Computed values

InGaZnO4 quenched into the amorphous state at 270 K ps⁻¹, Ga atom (bonded to 4 O at 1.82 to 1.91 Å), defect-free, quenched sample 8
functional: r2SCAN with semicore states
remark: such values missed their lab check; a learned potential made the glass
quadrupole coupling C_Q of ⁷¹Ga: -22.1 MHz